Task: estimate the PBEsol on HSE06 geometries result for a Si dangling bond (backed by three Si, a centre of the Pb family) (charge +1; 1.2 Å into the Si from the interface; nearest its centre are Si at 0.0 Å, Si at 2.3 Å and Si at 2.3 Å) in a stack of SiO2 on Si(111) (remark: atoms' shifts narrowly missed their lab check; one small model of the interface).
Answer: initial-state Si 2p binding-energy shift caused by the defect (one atom 0.0 Å from the defect's centre) 1.35 eV, initial-state Si 2p binding-energy shift caused by the defect (mean over 3 atoms 2.3 Å from the defect's centre) 0.58 eV, initial-state Si 2p binding-energy shift caused by the defect (one atom 3.4 Å from the defect's centre) 0.47 eV, initial-state Si 2p binding-energy shift caused by the defect (mean over 2 atoms 3.5 Å from the defect's centre) 0.46 eV, initial-state Si 2p binding-energy shift caused by the defect (one atom 3.8 Å from the defect's centre) 0.37 eV and initial-state Si 2p binding-energy shift caused by the defect (mean over 4 atoms 3.9 Å from the defect's centre) 0.38 eV

Task: estimate the PBEsol on HSE06 geometries result for an O vacancy (charge 0; 0.9 Å into the amorphous SiO2 from the interface at the Si face (0001) of 4H-SiC; nearest its centre are Si at 1.4 Å, Si at 1.5 Å and O at 2.4 Å) in a stack of nitrided SiO₂ on the 4H-SiC{0001} faces (remark: atoms' shifts narrowly missed their lab check; one small model of the interface).
Answer: initial-state Si 2p binding-energy shift caused by the defect (mean over 3 atoms 3.5 Å from the defect's centre) 0.01 eV and initial-state Si 2p binding-energy shift caused by the defect (mean over 2 atoms 3.6 Å from the defect's centre) 0.01 eV

Task: estimate the PBEsol on HSE06 geometries result for a Si vacancy (charge -2; 4.5 Å into the Si0.75Ge0.25 from the interface; nearest its centre are Ge at 1.7 Å, Si at 2.1 Å and Si at 2.1 Å) in a stack of Si₀.₇₅Ge₀.₂₅(110)/SiO₂ heterostructure with the Si₀.₇₅Ge₀.₂₅ epitaxially strained to Si (remark: atoms' shifts narrowly missed their lab check; one small model of the interface).
Answer: initial-state Si 2p binding-energy shift caused by the defect (one atom 3.9 Å from the defect's centre, the 3rd highest in value of 3 sorts there) -0.72 eV, initial-state Si 2p binding-energy shift caused by the defect (mean over 2 atoms 3.9 Å from the defect's centre, the 2nd highest in value of 3 sorts there) -0.63 eV, initial-state Si 2p binding-energy shift caused by the defect (one atom 3.9 Å from the defect's centre, the highest in value of 3 sorts there) -0.51 eV and initial-state Si 2p binding-energy shift caused by the defect (one atom 4.2 Å from the defect's centre) -0.58 eV

Q: What does PBEsol on HSE06 geometries give for interstitial H (charge -1; 4.9 Å into the amorphous Si3N4 from the interface at the metal face (0001) of Al0.25Ga0.75N; nearest its centre are H at 0.0 Å, Si at 1.5 Å and N at 2.4 Å) in a stack of Si₃N₄/Al₀.₂₅Ga₀.₇₅N stack with interfaces on the polar Al₀.₂₅Ga₀.₇₅N faces (remark: atoms' shifts narrowly missed their lab check; one small model of the interface)?
A: The initial-state Si 2p binding-energy shift caused by the defect (one atom 2.7 Å from the defect's centre) is -0.37 eV, the initial-state N 1s binding-energy shift caused by the defect (mean over 2 atoms 2.8 Å from the defect's centre) is -0.34 eV, the initial-state Si 2p binding-energy shift caused by the defect (one atom 3.0 Å from the defect's centre) is -0.50 eV, the initial-state N 1s binding-energy shift caused by the defect (one atom 3.1 Å from the defect's centre) is -0.32 eV, the initial-state Si 2p binding-energy shift caused by the defect (mean over 2 atoms 3.2 Å from the defect's centre, the lower in value of 2 sorts there) is -0.62 eV and the initial-state Si 2p binding-energy shift caused by the defect (one atom 3.2 Å from the defect's centre, the higher in value of 2 sorts there) is -0.31 eV.